Calculated properties

DFT-HSE06 predicts that a nickel-for-silicon substitution (Ni_Si) in 3C-SiC (F-43m) (3C polytype, charge +1, spin 1/2, about C3v symmetry, nucleus: Si with 4 C at 1.87 to 1.89 Å, 3.13 Å from the atom with the most spin, mean of 3 alike) (remark: the isotropic part lacks core polarization) has a weakest principal silicon-29 hyperfine coupling of -11.0 MHz, a ²⁹Si hyperfine parameter A_2 (principal values ordered by magnitude) of -11.1 MHz and a ²⁹Si HF tensor principal value A_ii (largest in magnitude) of -17.2 MHz.